DFT results

CaY3Ru in C2/m; DFT (r2SCAN); ρλ along the worst axis: 59.9 ×10⁻¹⁶ Ω m²; degree of spin polarization of the current: -1 %
La2InSi2 in Pbam; DFT (r2SCAN); ρλ along the worst axis: 65.9 ×10⁻¹⁶ Ω m²
Hf6RuSn2 in P-62m; DFT (r2SCAN); ρλ along the worst axis: 39.4 ×10⁻¹⁶ Ω m²
NiSiAsO in P4/nmm; DFT (r2SCAN); ρλ along the worst axis: 36.4 ×10⁻¹⁶ Ω m²
NpAm4O10 in I4/mmm; DFT (r2SCAN); ρλ along the worst axis: 82.0 ×10⁻¹⁶ Ω m²; degree of spin polarization of the current: 100 %
Ca3Au7Sn2Ge2 in Imm2; DFT (r2SCAN); ρλ along the worst axis: 27.9 ×10⁻¹⁶ Ω m²
Mg3Ag6Ga in P2_1/m; DFT (r2SCAN); ρλ along the worst axis: 17.3 ×10⁻¹⁶ Ω m²
Ti2Pt9Al in P4/mmm; DFT (r2SCAN); ρλ along the worst axis: 24.3 ×10⁻¹⁶ Ω m²
ordered CaMg0.5Zn4.5 in R-3m; DFT (r2SCAN); ρλ along the worst axis: 13.4 ×10⁻¹⁶ Ω m²
YZnAl2 in Cmcm; DFT (r2SCAN); ρλ along the worst axis: 36.9 ×10⁻¹⁶ Ω m²
PaRu2Au in P4/mmm; DFT (r2SCAN); ρλ along the worst axis: 13.1 ×10⁻¹⁶ Ω m²; degree of spin polarization of the current: -13 %
Hf4NiSi in I422; DFT (r2SCAN); ρλ along the worst axis: 17.5 ×10⁻¹⁶ Ω m²
PaCo5P2 in Immm; DFT (r2SCAN); ρλ along the worst axis: 29.3 ×10⁻¹⁶ Ω m²; degree of spin polarization of the current: 20 %
Cu2AlSe2S in Cc; DFT (r2SCAN); ρλ along the worst axis: 35.7 ×10⁻¹⁶ Ω m²
Pd8Ge2Sb in C2/m; DFT (r2SCAN); ρλ along the worst axis: 18.2 ×10⁻¹⁶ Ω m²
ordered SrGe0.5Si0.5 in Amm2; DFT (r2SCAN); ρλ along the worst axis: 93.9 ×10⁻¹⁶ Ω m²
Ca2MgSnN in P4/mmm; DFT (r2SCAN); ρλ along the worst axis: 44.9 ×10⁻¹⁶ Ω m²
Pd14PtAg in Amm2; DFT (r2SCAN); ρλ along the worst axis: 10.7 ×10⁻¹⁶ Ω m²; degree of spin polarization of the current: 20 %
Zr2NbBi in P4/mmm; DFT (r2SCAN); ρλ along the worst axis: 16.9 ×10⁻¹⁶ Ω m²
Y2Pd5Cu5 in Pmmm; DFT (r2SCAN); ρλ along the worst axis: 22.8 ×10⁻¹⁶ Ω m²
La2Y in R-3m; DFT (r2SCAN); ρλ along the worst axis: 18.7 ×10⁻¹⁶ Ω m²; degree of spin polarization of the current: 20 %
Ba2RhPtSn4 in Amm2; DFT (r2SCAN); ρλ along the worst axis: 30.3 ×10⁻¹⁶ Ω m²
BaSnBi in Cmcm; r²SCAN+rVV10; ρλ along the worst axis: 95.1 ×10⁻¹⁶ Ω m²
Y5CoSe4 in I4/m; DFT (r2SCAN); ρλ along the worst axis: 464 ×10⁻¹⁶ Ω m²